Relaxed structures from a DFT study of these cases:
- bis(ethylcyclopentadienyl)ruthenium adsorbed on a full inhibitor layer of butylsilane (bound by SiH3(nBu) → SiC4H10* + H2; 6.3 per nm²) on bare Ru(0001)
- the reaction Ru(EtCp)2 → C14H17Ru* + H* (by C-H scission; Ru(EtCp)2 = bis(ethylcyclopentadienyl)ruthenium) at a full inhibitor layer of butylsilane (bound by SiH3(nBu) → SiC4H10* + H2; 6.3 per nm²) on bare Ru(0001)
- the reaction [C4H9Si]H* + Ru(EtCp)2 → [C4H9Si]Ru(EtCp)* + EtCpH (Ru(EtCp)2 = bis(ethylcyclopentadienyl)ruthenium) at a full inhibitor layer of butylsilane (bound by SiH3(nBu) → SiC4H10* + H2; 6.3 per nm²) on bare Ru(0001)
- bis(ethylcyclopentadienyl)ruthenium adsorbed on a full inhibitor layer of butylsilane (bound by SiH3(nBu) → SiC4H10* + H2; 6.3 per nm²), less one molecule per cell, on bare Ru(0001)
- the reaction Ru(EtCp)2 → C14H17Ru* + H* (by C-H scission; Ru(EtCp)2 = bis(ethylcyclopentadienyl)ruthenium) at a full inhibitor layer of butylsilane (bound by SiH3(nBu) → SiC4H10* + H2; 6.3 per nm²), less one molecule per cell, on bare Ru(0001)
- the reaction [C4H9Si]H* + Ru(EtCp)2 → [C4H9Si]Ru(EtCp)* + EtCpH (Ru(EtCp)2 = bis(ethylcyclopentadienyl)ruthenium) at a full inhibitor layer of butylsilane (bound by SiH3(nBu) → SiC4H10* + H2; 6.3 per nm²), less one molecule per cell, on bare Ru(0001)

They can include metastable forms and reference structures, such as a clean host or a free molecule. Learned potentials proposed many of the starting structures, and made any amorphous part.

A slab (C54H118Ru101Si10), relaxed in r2SCAN+rVV10 with the first 50 atoms held:
283
Lattice="13.485 0 0 -6.7425 11.6784 0 0 0 32.5" pbc="T T F"
Ru 0 1.557 6
Ru 2.697 1.557 6
Ru 5.394 1.557 6
Ru 8.091 1.557 6
Ru 10.788 1.557 6
Ru -1.349 3.893 6
Ru 1.348 3.893 6
Ru 4.045 3.893 6
Ru 6.742 3.893 6
Ru 9.439 3.893 6
Ru -2.697 6.229 6
Ru 0 6.229 6
Ru 2.697 6.229 6
Ru 5.394 6.229 6
Ru 8.091 6.229 6
Ru -4.046 8.564 6
Ru -1.349 8.564 6
Ru 1.348 8.564 6
Ru 4.045 8.564 6
Ru 6.742 8.564 6
Ru -5.394 10.9 6
Ru -2.697 10.9 6
Ru 0 10.9 6
Ru 2.697 10.9 6
Ru 5.394 10.9 6
Ru 1.348 0.779 8.126
Ru 4.045 0.779 8.126
Ru 6.742 0.779 8.126
Ru 9.439 0.779 8.126
Ru 12.136 0.779 8.126
Ru 0 3.114 8.126
Ru 2.697 3.114 8.126
Ru 5.394 3.114 8.126
Ru 8.091 3.114 8.126
Ru 10.788 3.114 8.126
Ru -1.349 5.45 8.126
Ru 1.348 5.45 8.126
Ru 4.045 5.45 8.126
Ru 6.742 5.45 8.126
Ru 9.439 5.45 8.126
Ru -2.697 7.786 8.126
Ru 0 7.786 8.126
Ru 2.697 7.786 8.126
Ru 5.394 7.786 8.126
Ru 8.091 7.786 8.126
Ru -4.046 10.121 8.126
Ru -1.349 10.121 8.126
Ru 1.348 10.121 8.126
Ru 4.045 10.121 8.126
Ru 6.742 10.121 8.126
Ru -0.015 1.547 10.238
Ru 2.702 1.565 10.222
Ru 5.385 1.565 10.235
Ru 8.097 1.552 10.226
Ru 10.805 1.555 10.2
Ru -1.358 3.901 10.236
Ru 1.354 3.888 10.227
Ru 4.063 3.891 10.2
Ru 6.727 3.883 10.237
Ru 9.445 3.901 10.222
Ru -2.68 6.227 10.201
Ru -0.016 6.218 10.239
Ru 2.702 6.236 10.222
Ru 5.384 6.237 10.236
Ru 8.097 6.224 10.227
Ru -4.04 8.571 10.223
Ru -1.358 8.572 10.236
Ru 1.354 8.559 10.227
Ru 4.063 8.562 10.201
Ru 6.727 8.554 10.239
Ru -5.388 10.895 10.227
Ru -2.68 10.897 10.2
Ru -0.016 10.89 10.238
Ru 2.703 10.907 10.222
Ru 5.385 10.908 10.236
Ru 4.019 0.739 12.34
Ru 1.36 0.754 12.327
Ru 9.446 0.757 12.334
Ru 2.704 3.093 12.334
Ru 8.102 3.088 12.324
Ru 10.762 3.075 12.342
Ru 1.36 5.425 12.327
Ru 4.019 5.41 12.341
Ru 9.445 5.428 12.336
Ru -2.722 7.747 12.344
Ru 2.704 7.764 12.336
Ru 8.102 7.76 12.327
Ru -4.039 10.1 12.335
Ru 1.36 10.096 12.325
Ru 4.02 10.082 12.342
Ru 6.771 0.745 12.38
Ru 12.124 0.764 12.391
Ru 0.028 3.081 12.382
Ru 5.382 3.099 12.391
Ru -1.361 5.435 12.392
Ru 6.77 5.417 12.38
Ru 0.028 7.753 12.383
Ru 5.382 7.77 12.392
Ru -1.361 10.106 12.392
Ru 6.771 10.088 12.382
H 10.708 1.613 13.422
H 3.966 3.948 13.422
H -2.777 6.284 13.423
H 3.966 8.62 13.423
H -2.777 10.957 13.422
H 1.376 0.626 14.013
H 8.117 2.952 14.007
H 1.375 5.295 14.012
H 8.118 7.63 14.012
H 1.375 9.963 14.008
Si 8.163 0.026 14.124
Si 5.357 1.477 14.089
Si 1.423 2.366 14.127
Si -1.382 3.815 14.093
Si 8.158 4.693 14.124
Si 5.359 6.148 14.092
Si 1.421 7.035 14.128
Si -1.381 8.489 14.095
Si -5.322 9.371 14.126
Si 5.36 10.825 14.092
C 5.136 1.15 15.933
C -1.6 3.484 15.939
C 5.141 5.824 15.94
C -1.601 8.167 15.944
C 5.14 10.505 15.939
H 5.424 0.097 16.033
C 1.643 2.216 15.998
H -1.312 2.43 16.035
C 8.375 4.539 15.994
H 5.431 4.772 16.046
C 1.635 6.879 16
H -1.315 7.113 16.046
C -5.105 9.221 15.998
H 5.431 9.453 16.043
C 1.636 11.545 15.994
H 2.086 1.218 16.084
H 8.819 3.542 16.082
H 2.08 5.882 16.084
H -4.659 8.225 16.086
H 2.081 10.548 16.076
H 4.069 1.182 16.157
H 10.817 3.513 16.162
H 4.074 5.856 16.165
H -2.67 8.198 16.164
H 4.072 10.532 16.159
H 10.202 0.985 16.313
H 3.471 3.329 16.312
H 10.203 5.658 16.282
H 3.459 7.996 16.322
H -3.281 10.341 16.311
H 0.657 2.124 16.459
H 6.937 2.181 16.5
H 0.201 4.507 16.523
H 7.392 4.451 16.46
H 0.647 6.785 16.457
H 6.941 6.861 16.504
H 7.393 9.127 16.457
H 0.197 9.195 16.531
H -6.551 11.546 16.517
H 0.649 11.45 16.453
C 9.237 0.83 16.806
C 2.506 3.18 16.806
C 9.243 5.51 16.787
H 8.781 6.497 16.839
C 2.493 7.843 16.813
C -4.247 10.19 16.804
H 8.773 1.816 16.865
C 5.934 2.018 16.899
H 2.045 4.167 16.862
C -0.807 4.349 16.912
C 5.936 6.702 16.9
H 5.482 7.696 16.942
H 2.031 8.83 16.869
C -0.81 9.034 16.919
H -4.711 11.176 16.854
C 5.929 11.378 16.909
H 12.212 0.69 16.964
H 5.481 3.012 16.955
H -1.256 5.344 16.962
H -1.263 10.029 16.969
H 3.172 1.647 18.133
H 9.922 3.989 18.121
H 3.157 6.31 18.142
H -3.581 8.666 18.142
H 3.164 10.975 18.132
C 9.439 0.283 18.218
H 6.484 0.435 18.228
C 2.707 2.634 18.22
H -0.267 2.764 18.243
C 9.462 4.978 18.202
C 2.692 7.298 18.226
C -4.045 9.654 18.221
H 6.482 9.793 18.228
C 6.049 1.436 18.304
C -0.706 3.763 18.318
H 6.493 5.145 18.265
C 6.045 6.142 18.315
H -0.278 7.448 18.251
C -0.713 8.45 18.325
C 6.038 10.789 18.312
H -2.263 6.18 18.565
H 8.462 0.105 18.673
H 5.054 1.292 18.728
H 11.214 1.436 18.668
H 1.728 2.457 18.674
H -1.706 3.614 18.73
H 4.486 3.782 18.676
H 8.492 4.807 18.676
H 5.048 5.997 18.736
H 1.714 7.122 18.681
H -1.714 8.306 18.736
H 4.463 8.459 18.664
H -5.023 9.481 18.678
H 5.041 10.634 18.728
H -2.269 10.81 18.655
H 1.074 0.235 18.813
H 7.842 2.55 18.782
H 1.078 4.877 18.822
H 7.846 7.236 18.807
H 1.077 9.551 18.843
C 10.266 1.17 19.133
C 3.539 3.511 19.14
C -3.169 5.872 19.084
C 3.525 8.181 19.14
C -3.211 10.542 19.129
C 6.887 2.292 19.239
C 6.867 7.028 19.239
C 0.12 4.614 19.271
C 0.113 9.295 19.282
C -6.62 11.637 19.267
H 9.743 2.096 19.373
H 3.021 4.438 19.394
H -3.698 6.78 19.38
H 6.376 7.986 19.414
H 3.003 9.105 19.394
H -3.73 11.47 19.372
H -0.394 0.882 19.533
H 6.384 3.23 19.48
H -0.39 5.546 19.521
H -0.392 10.231 19.528
H -2.864 5.358 19.998
H 10.485 0.67 20.081
H 3.764 2.996 20.078
H 3.765 7.672 20.077
H -2.978 10.04 20.071
H 7.098 1.787 20.185
H 0.324 4.088 20.207
H 7.02 6.559 20.212
H 0.303 8.768 20.221
H -6.403 11.101 20.195
H 8.512 5.277 21.071
H 5.409 4.502 21.197
H 10.402 3.411 21.555
C 8.377 4.372 21.643
C 9.378 3.386 21.899
H -2.988 6.512 22.063
C 5.848 4.688 22.187
H 6.037 5.765 22.233
H -2.722 8.259 22.175
C 7.157 3.965 22.275
C 8.784 2.358 22.692
C -2.795 7.336 22.752
C 7.418 2.712 22.921
H 9.278 1.47 23.055
H 4.578 3.238 23.185
H 3.928 4.874 23.17
H -1.823 7.161 23.217
C 4.846 4.293 23.263
H 8.64 7.707 23.311
H 6.707 2.135 23.492
Ru 8.707 4.249 23.783
C -3.902 7.431 23.794
H 5.263 4.46 24.258
H -3.671 8.243 24.495
H -2.119 5.16 24.569
C 9.364 6.172 24.575
C 10.337 5.17 24.897
C 8.139 5.785 25.209
H 7.21 6.336 25.16
C 9.716 4.178 25.716
C 8.354 4.559 25.91
H 10.192 3.296 26.116
H 7.618 4.015 26.484

A slab (C54H118Ru101Si10), relaxed in r2SCAN+rVV10 with the first 50 atoms held:
283
Lattice="13.485 0 0 -6.7425 11.6784 0 0 0 32.5" pbc="T T F"
Ru 0 1.557 6
Ru 2.697 1.557 6
Ru 5.394 1.557 6
Ru 8.091 1.557 6
Ru 10.788 1.557 6
Ru -1.349 3.893 6
Ru 1.348 3.893 6
Ru 4.045 3.893 6
Ru 6.742 3.893 6
Ru 9.439 3.893 6
Ru -2.697 6.229 6
Ru 0 6.229 6
Ru 2.697 6.229 6
Ru 5.394 6.229 6
Ru 8.091 6.229 6
Ru -4.046 8.564 6
Ru -1.349 8.564 6
Ru 1.348 8.564 6
Ru 4.045 8.564 6
Ru 6.742 8.564 6
Ru -5.394 10.9 6
Ru -2.697 10.9 6
Ru 0 10.9 6
Ru 2.697 10.9 6
Ru 5.394 10.9 6
Ru 1.348 0.779 8.126
Ru 4.045 0.779 8.126
Ru 6.742 0.779 8.126
Ru 9.439 0.779 8.126
Ru 12.136 0.779 8.126
Ru 0 3.114 8.126
Ru 2.697 3.114 8.126
Ru 5.394 3.114 8.126
Ru 8.091 3.114 8.126
Ru 10.788 3.114 8.126
Ru -1.349 5.45 8.126
Ru 1.348 5.45 8.126
Ru 4.045 5.45 8.126
Ru 6.742 5.45 8.126
Ru 9.439 5.45 8.126
Ru -2.697 7.786 8.126
Ru 0 7.786 8.126
Ru 2.697 7.786 8.126
Ru 5.394 7.786 8.126
Ru 8.091 7.786 8.126
Ru -4.046 10.121 8.126
Ru -1.349 10.121 8.126
Ru 1.348 10.121 8.126
Ru 4.045 10.121 8.126
Ru 6.742 10.121 8.126
Ru -0.015 1.547 10.239
Ru 8.097 1.55 10.226
Ru 2.702 1.564 10.224
Ru 5.386 1.565 10.236
Ru 10.805 1.555 10.2
Ru -1.357 3.901 10.236
Ru 1.354 3.888 10.227
Ru 4.063 3.89 10.199
Ru 6.726 3.882 10.236
Ru 9.445 3.901 10.222
Ru -2.679 6.227 10.199
Ru -0.016 6.218 10.239
Ru 2.701 6.237 10.223
Ru 5.385 6.238 10.234
Ru 8.097 6.224 10.226
Ru -4.04 8.572 10.224
Ru -1.357 8.572 10.236
Ru 1.354 8.559 10.228
Ru 4.063 8.562 10.2
Ru 6.727 8.554 10.238
Ru -5.388 10.894 10.228
Ru -2.68 10.898 10.2
Ru -0.016 10.889 10.239
Ru 2.702 10.907 10.224
Ru 5.385 10.908 10.236
Ru 4.02 0.741 12.342
Ru 1.359 0.755 12.33
Ru 9.446 0.757 12.335
Ru 2.704 3.093 12.334
Ru 8.101 3.087 12.322
Ru 10.763 3.077 12.342
Ru 1.359 5.426 12.329
Ru 4.018 5.411 12.336
Ru 9.446 5.429 12.332
Ru -2.722 7.748 12.342
Ru 2.704 7.764 12.335
Ru 8.102 7.761 12.33
Ru -4.038 10.1 12.335
Ru 1.36 10.097 12.33
Ru 4.021 10.084 12.343
Ru 6.771 0.745 12.384
Ru 12.124 0.766 12.388
Ru 0.029 3.081 12.383
Ru 5.381 3.1 12.388
Ru -1.362 5.436 12.39
Ru 6.769 5.417 12.376
Ru 0.028 7.753 12.384
Ru 5.381 7.772 12.388
Ru -1.362 10.108 12.389
Ru 6.77 10.088 12.384
H 10.7 1.617 13.422
H 3.957 3.953 13.421
H -2.787 6.287 13.422
H 3.959 8.622 13.422
H -2.785 10.959 13.423
H 1.38 0.621 14.014
H 8.12 2.942 13.999
H 1.379 5.291 14.012
H 8.121 7.626 14.013
H 1.379 9.961 14.013
Si 8.168 0.025 14.126
Si 5.357 1.482 14.093
Si 1.425 2.364 14.125
Si -1.383 3.816 14.093
Si 8.158 4.688 14.111
Si 5.353 6.148 14.085
Si 1.423 7.035 14.125
Si -1.386 8.491 14.094
Si -5.319 9.369 14.125
Si 5.358 10.829 14.094
C 5.138 1.155 15.94
C -1.598 3.479 15.939
C 5.131 5.816 15.928
C -1.606 8.164 15.942
C 5.138 10.504 15.941
H 5.428 0.102 16.04
C 1.641 2.215 15.997
H -1.304 2.427 16.032
C 8.376 4.531 15.974
H 5.422 4.765 16.031
C 1.632 6.878 15.997
H -1.319 7.11 16.042
C -5.105 9.222 15.997
H 5.429 9.452 16.042
C 1.636 11.547 15.999
H 2.088 1.219 16.084
H 8.814 3.532 16.065
H 2.075 5.88 16.082
H -4.66 8.226 16.09
H 2.081 10.55 16.085
H 4.07 1.184 16.162
H 10.819 3.501 16.161
H 4.064 5.847 16.152
H -2.674 8.195 16.163
H 4.069 10.531 16.16
H 10.201 0.988 16.325
H 3.467 3.332 16.312
H 10.214 5.635 16.254
H 3.458 7.993 16.32
H -3.279 10.34 16.305
H 7.393 4.452 16.445
H 0.656 2.121 16.457
H 6.934 2.19 16.522
H 0.198 4.504 16.535
H 0.644 6.785 16.453
H 6.93 6.853 16.49
H 7.394 9.133 16.457
H 0.192 9.193 16.529
H -6.556 11.544 16.533
H 0.647 11.454 16.453
C 9.234 0.834 16.814
C 2.501 3.183 16.805
C 9.252 5.499 16.758
H 8.797 6.49 16.802
C 2.493 7.838 16.813
C -4.244 10.193 16.799
H -4.707 11.18 16.846
H 8.769 1.82 16.869
C 5.928 2.023 16.913
H 2.038 4.169 16.857
C -0.811 4.345 16.917
C 5.926 6.692 16.888
H 5.472 7.686 16.936
H 2.03 8.825 16.874
C -0.814 9.029 16.917
C 5.924 11.371 16.92
H 12.205 0.683 16.982
H 5.471 3.016 16.969
H -1.262 5.34 16.964
H -1.268 10.023 16.973
H 3.168 1.657 18.138
H 9.902 3.978 18.108
H 3.16 6.3 18.133
H -3.584 8.674 18.145
H 3.155 10.982 18.146
C 9.43 0.29 18.228
H 6.476 0.438 18.243
C 2.699 2.642 18.22
C 9.453 4.974 18.175
H 6.482 5.124 18.236
C 2.693 7.286 18.223
H -0.281 7.436 18.241
C -4.045 9.664 18.219
H 6.47 9.775 18.231
C 6.034 1.437 18.318
H -0.283 2.758 18.251
C -0.721 3.759 18.324
C 6.046 6.127 18.299
C -0.714 8.439 18.321
C 6.029 10.773 18.32
H 8.468 4.82 18.626
H -2.243 6.106 18.601
H 8.45 0.112 18.679
H 5.037 1.287 18.734
H 11.206 1.436 18.691
H 1.72 2.463 18.672
H -1.723 3.612 18.73
H 4.472 3.8 18.675
H 5.053 5.989 18.733
H 1.715 7.106 18.677
H 7.829 7.266 18.714
H -1.713 8.296 18.735
H 4.47 8.435 18.677
H -5.026 9.497 18.673
H 5.031 10.617 18.734
H -2.259 10.8 18.664
H 1.063 0.219 18.827
H 7.814 2.562 18.816
H 1.06 4.872 18.845
H 1.07 9.556 18.822
C 3.526 3.526 19.14
C -3.194 5.866 19.07
C 3.525 8.163 19.145
C -3.212 10.551 19.128
C 10.255 1.173 19.15
C 6.893 7.001 19.208
C 6.858 2.294 19.267
C 0.1 4.605 19.287
H -3.705 6.806 19.277
C 0.119 9.279 19.278
C -6.628 11.612 19.283
H 9.737 2.104 19.388
H 3.005 4.452 19.389
H 3.007 9.09 19.395
H -3.723 11.489 19.353
H 6.342 3.223 19.514
H -0.413 5.535 19.542
H 6.381 7.935 19.455
H -0.403 0.853 19.561
H -0.394 10.202 19.553
H -2.989 5.398 20.036
H 10.469 0.67 20.096
H 3.754 3.016 20.08
H 7.146 6.51 20.15
H 3.753 7.651 20.084
H -3.003 10.059 20.082
H 7.068 1.778 20.208
H 0.299 4.072 20.221
H 0.338 8.738 20.202
H 7.082 11.067 20.204
H 8.317 4.424 20.683
H -4.638 8.17 20.705
H 5.757 5.053 21.139
H -2.08 7.51 21.06
C 8.35 4.456 21.761
C -4.633 8.119 21.783
H -1.666 8.904 22.033
H 5.398 3.649 22.116
C -2.063 7.881 22.089
H 10.524 4.158 22.211
C 5.788 4.675 22.166
H 6.694 8.402 22.305
H -0.127 6.993 22.488
C 9.518 4.317 22.569
C 7.213 4.613 22.616
C -3.469 7.946 22.595
C 7.711 8.245 22.63
H 3.862 5.539 22.653
C -1.125 7.025 22.931
H -1.504 6.005 23.007
Ru 8.62 6.278 22.952
C 4.878 5.515 23.052
H 5.25 6.539 23.12
C 9.112 4.395 23.936
H -1.024 7.421 23.943
C 7.696 4.577 23.964
C -3.906 7.962 23.96
C 8.162 8.145 23.982
H 4.824 5.113 24.065
H 9.759 4.32 24.796
H -3.274 7.856 24.828
H 7.093 4.667 24.855
H 7.544 8.205 24.865

A slab (C40H100Ru100Si10), relaxed in r2SCAN+rVV10 with the first 50 atoms held:
250
Lattice="13.485 0 0 -6.7425 11.6784 0 0 0 27.5" pbc="T T F"
Ru 0 1.557 6
Ru 2.697 1.557 6
Ru 5.394 1.557 6
Ru 8.091 1.557 6
Ru 10.788 1.557 6
Ru -1.349 3.893 6
Ru 1.348 3.893 6
Ru 4.045 3.893 6
Ru 6.742 3.893 6
Ru 9.439 3.893 6
Ru -2.697 6.229 6
Ru 0 6.229 6
Ru 2.697 6.229 6
Ru 5.394 6.229 6
Ru 8.091 6.229 6
Ru -4.046 8.564 6
Ru -1.349 8.564 6
Ru 1.348 8.564 6
Ru 4.045 8.564 6
Ru 6.742 8.564 6
Ru -5.394 10.9 6
Ru -2.697 10.9 6
Ru 0 10.9 6
Ru 2.697 10.9 6
Ru 5.394 10.9 6
Ru 1.348 0.779 8.126
Ru 4.045 0.779 8.126
Ru 6.742 0.779 8.126
Ru 9.439 0.779 8.126
Ru 12.136 0.779 8.126
Ru 0 3.114 8.126
Ru 2.697 3.114 8.126
Ru 5.394 3.114 8.126
Ru 8.091 3.114 8.126
Ru 10.788 3.114 8.126
Ru -1.349 5.45 8.126
Ru 1.348 5.45 8.126
Ru 4.045 5.45 8.126
Ru 6.742 5.45 8.126
Ru 9.439 5.45 8.126
Ru -2.697 7.786 8.126
Ru 0 7.786 8.126
Ru 2.697 7.786 8.126
Ru 5.394 7.786 8.126
Ru 8.091 7.786 8.126
Ru -4.046 10.121 8.126
Ru -1.349 10.121 8.126
Ru 1.348 10.121 8.126
Ru 4.045 10.121 8.126
Ru 6.742 10.121 8.126
Ru -0.016 1.547 10.238
Ru 2.703 1.565 10.221
Ru 5.384 1.565 10.236
Ru 8.097 1.553 10.227
Ru 10.805 1.555 10.201
Ru -1.358 3.901 10.236
Ru 1.355 3.888 10.227
Ru 4.063 3.891 10.201
Ru 6.727 3.883 10.239
Ru 9.445 3.9 10.221
Ru -2.68 6.226 10.201
Ru -0.016 6.218 10.238
Ru 2.703 6.236 10.222
Ru 5.384 6.237 10.237
Ru 8.097 6.223 10.227
Ru -4.04 8.572 10.221
Ru -1.359 8.573 10.236
Ru 1.355 8.559 10.226
Ru 4.063 8.562 10.201
Ru 6.727 8.554 10.238
Ru -5.388 10.895 10.226
Ru -2.68 10.898 10.201
Ru -0.016 10.89 10.238
Ru 2.703 10.907 10.221
Ru 5.384 10.908 10.236
Ru 4.02 0.739 12.342
Ru 1.36 0.753 12.325
Ru 9.446 0.756 12.335
Ru 2.704 3.092 12.335
Ru 8.102 3.089 12.325
Ru 10.762 3.075 12.342
Ru 1.36 5.424 12.325
Ru 4.02 5.411 12.343
Ru 9.446 5.427 12.334
Ru -2.723 7.746 12.342
Ru 2.703 7.763 12.335
Ru 8.102 7.76 12.324
Ru -4.039 10.099 12.334
Ru 1.36 10.095 12.324
Ru 4.019 10.082 12.342
Ru 6.77 0.745 12.38
Ru 12.124 0.763 12.394
Ru 0.028 3.081 12.38
Ru 5.381 3.098 12.393
Ru -1.36 5.434 12.394
Ru 6.771 5.416 12.383
Ru 0.028 7.752 12.38
Ru 5.382 7.77 12.394
Ru -1.361 10.105 12.394
Ru 6.77 10.088 12.38
H 10.707 1.615 13.424
H 3.964 3.952 13.424
H -2.779 6.284 13.421
H 3.965 8.62 13.423
H -2.778 10.957 13.423
H 1.374 0.623 14.01
H 8.115 2.961 14.011
H 1.373 5.295 14.01
H 8.118 7.631 14.01
H 1.373 9.965 14.009
Si 8.161 0.027 14.126
Si 5.361 1.478 14.093
Si 1.419 2.364 14.125
Si -1.382 3.813 14.093
Si 8.166 4.699 14.128
Si 5.361 6.15 14.094
Si 1.418 7.035 14.126
Si -1.382 8.483 14.092
Si -5.323 9.371 14.125
Si 5.361 10.821 14.092
C 5.139 1.151 15.94
C -1.605 3.484 15.939
C 5.141 5.826 15.942
C -1.606 8.157 15.939
C 5.138 10.495 15.939
H 5.426 0.098 16.041
C 1.635 2.208 15.996
H -1.317 2.43 16.037
C 8.381 4.545 16.001
H 5.429 4.773 16.044
C 1.634 6.877 15.997
H -1.321 7.103 16.04
C -5.108 9.217 15.997
H 5.426 9.441 16.04
C 1.634 11.547 15.997
H 2.081 1.211 16.08
H 8.824 3.547 16.088
H 2.079 5.881 16.079
H -4.664 8.219 16.083
H 2.079 10.55 16.079
H 4.071 1.182 16.16
H 10.812 3.513 16.158
H 4.073 5.857 16.162
H -2.675 8.189 16.158
H 4.069 10.524 16.158
H 10.201 0.984 16.316
H 3.462 3.323 16.309
H 10.209 5.657 16.323
H 3.459 7.993 16.316
H -3.281 10.331 16.31
H 0.65 2.115 16.457
H 6.936 2.185 16.521
H 0.193 4.512 16.527
H 7.394 4.454 16.459
H 0.647 6.783 16.456
H 6.939 6.858 16.525
H 7.391 9.125 16.457
H 0.192 9.186 16.523
H -6.552 11.529 16.525
H 0.647 11.452 16.456
C 9.236 0.832 16.808
C 2.497 3.173 16.803
C 9.241 5.509 16.811
C 2.494 7.841 16.808
C -4.246 10.182 16.804
H 8.773 1.819 16.863
C 5.93 2.02 16.912
H 2.036 4.161 16.856
C -0.814 4.349 16.914
H 8.781 6.498 16.862
C 5.932 6.695 16.914
H 2.031 8.828 16.864
C -0.815 9.023 16.913
H -4.708 11.17 16.855
C 5.927 11.362 16.914
H 12.213 0.676 16.97
H 5.474 3.013 16.965
H -1.267 5.343 16.968
H 5.478 7.689 16.967
H -1.268 10.017 16.967
H 3.163 1.645 18.134
H 9.893 3.979 18.149
H 3.158 6.308 18.135
H -3.584 8.654 18.137
H 3.156 10.978 18.137
C 9.434 0.287 18.221
H 6.471 0.433 18.239
C 2.697 2.631 18.217
H -0.28 2.758 18.24
C 9.434 4.969 18.228
H 6.47 5.108 18.243
C 2.692 7.295 18.221
H -0.276 7.434 18.239
C -4.048 9.642 18.219
H 6.47 9.771 18.235
C 6.034 1.433 18.317
C -0.715 3.76 18.318
C 6.034 6.109 18.319
C -0.712 8.435 18.317
C 6.031 10.77 18.317
H 8.455 0.11 18.675
H 5.036 1.287 18.733
H 11.213 1.43 18.674
H 1.719 2.454 18.672
H -1.714 3.615 18.732
H 4.472 3.785 18.661
H 8.453 4.8 18.679
H 5.035 5.963 18.734
H -2.266 6.104 18.68
H 1.714 7.116 18.674
H -1.711 8.288 18.732
H 4.469 8.443 18.672
H -5.026 9.468 18.673
H 5.032 10.62 18.731
H -2.266 10.784 18.666
H 1.068 0.214 18.818
H 7.818 2.55 18.813
H 1.073 4.869 18.82
H 7.818 7.228 18.815
H 1.072 9.551 18.815
C 10.265 1.168 19.138
C 3.528 3.516 19.131
C -3.218 5.851 19.142
C 3.522 8.177 19.138
C -3.216 10.527 19.131
C 6.865 2.282 19.267
C 0.117 4.605 19.272
C 6.865 6.958 19.271
C 0.119 9.282 19.269
C -6.626 11.617 19.272
H 9.75 2.1 19.376
H 3.009 4.444 19.374
H -3.729 6.787 19.372
H 3.005 9.106 19.379
H -3.729 11.461 19.364
H -0.398 0.863 19.537
H 6.354 3.212 19.525
H -0.391 5.536 19.529
H 6.353 7.886 19.531
H -0.392 10.21 19.529
H 10.484 0.664 20.083
H 3.756 3.012 20.073
H -3.006 5.352 20.092
H 3.745 7.672 20.081
H -2.999 10.028 20.079
H 7.076 1.753 20.2
H 0.324 4.075 20.205
H 7.079 6.427 20.201
H 0.331 8.751 20.2
H 7.075 11.082 20.2
